DFT results

| formula | case | functional | remark | core-level Mo 3d5/2 binding energy (from the Fermi level, calibrated to one measured line) [eV] | core-level Mo 3d5/2 binding-energy shift (relative to the substrate's own line) [eV] |
|---|---|---|---|---|---|
| bare Mo(110) | surface Mo atom (bonded to 10 Mo, and to N of the adsorbate; 0.2 Å above the adsorbate-free surface's top heavy atom; one of 3 alike) beside intact adsorbed W(NtBu)2(NMe2)2, coverage 0.65 per nm² | PBEsol ΔSCF on r2SCAN+rVV10 geometries | its lab check passed, but had no case like this; partly dissociated, with a bond stretched by over 18%; at best metastable, as a reacted form is lower | 227.85 | -0.05 |